First-principles data

compound	symmetry	case	method	electron work function [eV]	experimental value
CaCo₃O₆	Cmcm	(010)-oriented surface	r2SCAN meta-GGA	5.67	-
ZrTiCrMn₃	P6₃mc	(21-30)-oriented surface	r2SCAN meta-GGA	3.96	-
LiTaMnH₆	F-43m	(110)-oriented surface	r2SCAN meta-GGA	3.83	-
FeBe₂B₂	Pnnm	(011)-oriented surface	r2SCAN meta-GGA	3.91	-
Co₂RuBe₃	C2/m	(310)-oriented surface	r2SCAN meta-GGA	4.81	-
FeAg	P4/mmm	(211) surface	r2SCAN meta-GGA	4.10	-
Ca₃Bi₂O	Cmcm	(110)-oriented surface	r2SCAN+rVV10	3.95	-
Mn5B3	I4/mcm	(102) surface	r2SCAN meta-GGA	4.37	-
Mn3FeIr2	Imma	(116) surface	r2SCAN meta-GGA	4.78	-
MnFeCo	P-3m1	(10-12) surface	r2SCAN meta-GGA	4.84	-
NiVTe₂	Pmna	(010)-oriented surface	r2SCAN+rVV10	4.68	-
Sc12Ni5In	Immm	(101) surface, no spin	r2SCAN meta-GGA	3.83	-
Sc₃PtZn₂	P-3m1	(21-32)-oriented surface	r2SCAN meta-GGA	3.60	-
TcNi₂B₂	C2/m	(001)-oriented surface, spin-paired calculation	r2SCAN meta-GGA	5.18	-
Mo₃B	Cmcm	(011)-oriented surface	r2SCAN meta-GGA	4.57	-
TiN	F-43m	(110)-oriented surface	r2SCAN meta-GGA	3.36	TiN (Fm-3m): work function 3.75 eV